Calculated properties

[PBEsol] BSiPN4 in R3, No. 146, biaxial ε_∥ = +4.5%, (10-10) plane: ΔE vs. the undeformed cell = 64.26 meV/atom, mean in-plane normal stress in the tension-positive convention = 18.34 GPa
[PBEsol+D3(BJ)] Mg2Hg3Se3Te2 in R3m, +3% biaxial strain in the (0001) plane: ΔE vs. the undeformed cell = 12.75 meV/atom, mean in-plane normal stress in the tension-positive convention = 2.313 GPa
[PET-OMat-S (machine-learned potential)] ScGaAlN3 in P3m1, No. 156, under uniaxial strain of -1% in the [1-100] direction: ΔE vs. the undeformed cell = 1.009 meV/atom, uniaxial stress (tension positive) = -3.408 GPa
[PBEsol] BeO in P42/mnm, +4.5% biaxial strain in the (110) plane: ΔE vs. the undeformed cell = 39.76 meV/atom, mean in-plane normal stress in the tension-positive convention = 18.68 GPa
[r2SCAN] Mg2Si in Fm-3m, +1% biaxial strain in the (111) plane: ΔE vs. the undeformed cell = 1.827 meV/atom, mean in-plane normal stress in the tension-positive convention = 1.361 GPa
[r²SCAN+D3(BJ)-ATM] 8H-SiC in P63mc, +3% uniaxial strain along [1-100], other dimensions held: ΔE vs. the undeformed cell = 14.58 meV/atom, uniaxial stress (tension positive) = 14.85 GPa
[PBEsol] CuPbAsO4 in P-1, No. 2, biaxial ε_∥ = +0.75%, (001) plane (remark: doubtful: a label or description may not fit the structure that was computed): ΔE vs. the undeformed cell = 0.327 meV/atom, mean in-plane normal stress in the tension-positive convention = 0.533 GPa
[PBEsol+D3] BiSeO in I4/mmm, No. 139, under uniaxial strain of -1% in the [001] direction: ΔE vs. the undeformed cell = 0.649 meV/atom, uniaxial stress (tension positive) = -1.021 GPa
[BLYP] zinc-blende BP in F-43m, -2% uniaxial strain along [110]: ΔE vs. the undeformed cell = 5.713 meV/atom, uniaxial stress (tension positive) = -7.666 GPa
[LDA] zinc tungstate (ZnWO4) in P2/c, No. 13, +2% strain along [010], no Poisson relaxation: ΔE vs. the undeformed cell = 2.847 meV/atom, uniaxial stress (tension positive) = 4.574 GPa
[MS-PBEl] CdMgSSe in R3m, No. 160, biaxial ε_∥ = -0.75%, (0001) plane: ΔE vs. the undeformed cell = 1.125 meV/atom, mean in-plane normal stress in the tension-positive convention = -0.692 GPa
[SevenNet-l3i5 (machine-learned potential)] Ga4AlP2As3 in R3m, No. 160, biaxial ε_∥ = +1.5%, (0001) plane: ΔE vs. the undeformed cell = 4.456 meV/atom, mean in-plane normal stress in the tension-positive convention = 2.077 GPa
[WC] Ga2AlN3 in I-4m2, -0.8% uniaxial strain along [110]: ΔE vs. the undeformed cell = 0.373 meV/atom, uniaxial stress (tension positive) = -1.325 GPa
[r²SCAN+rVV10] Cu3Sn in P63/mmc, No. 194, biaxial ε_∥ = -1.5%, (11-20) plane (remark: doubtful): ΔE vs. the undeformed cell = 3.110 meV/atom
[PBEsol] Rb2HfCl2I4 in C2/m, No. 12, under uniaxial strain of -1% in the [100] direction: ΔE vs. the undeformed cell = 0.249 meV/atom, uniaxial stress (tension positive) = -0.218 GPa
[r²SCAN+SOC] half-Heusler YPdSb in F-43m, -2.4% biaxial strain in the (001) plane: ΔE vs. the undeformed cell = 14.71 meV/atom, mean in-plane normal stress in the tension-positive convention = -4.237 GPa
[r2SCAN] Cd2Fe3Si in R-3m, No. 166, ε_biax = +2.4% in the (0001) plane, all other strains zero (remark: doubtful): ΔE vs. the undeformed cell = 12.88 meV/atom
[WC] Mg2CdZnTe4 in P-4m2, +1% biaxial strain in the (110) plane: ΔE vs. the undeformed cell = 0.795 meV/atom, mean in-plane normal stress in the tension-positive convention = 0.397 GPa
[SevenNet-0 (machine-learned potential)] Li2Ga2S3Se in C2, No. 5, +4.5% [001]/[010] shear strain: ΔE vs. the undeformed cell = 2.801 meV/atom, stress in shear = 0.933 GPa
[PET-OMAD-S (machine-learned potential)] MgPt5 in Cmmm, +0.75% uniaxial strain along [100]: ΔE vs. the undeformed cell = 0.427 meV/atom, uniaxial stress (tension positive) = 1.223 GPa
[PET-OMat-S (machine-learned potential)] Te in P3121, +4.5% shear strain between [0001] and [1-100]: ΔE vs. the undeformed cell = 5.310 meV/atom, stress in shear = 1.147 GPa
[r2SCAN] Cs4AuCuAs2 in C2/m, No. 12, under uniaxial strain of -0.75% in the [100] direction: ΔE vs. the undeformed cell = 0.108 meV/atom, uniaxial stress (tension positive) = -0.130 GPa
[HSE06] In4N2PSb in P3m1, No. 156, biaxial ε_∥ = -1%, (0001) plane (remark: doubtful): ΔE vs. the undeformed cell = 1.879 meV/atom
[bond-order (force field)] CdZn4Te5 in P3m1, No. 156, biaxial ε_∥ = -1%, (0001) plane: ΔE vs. the undeformed cell = 1.553 meV/atom, mean in-plane normal stress in the tension-positive convention = -0.894 GPa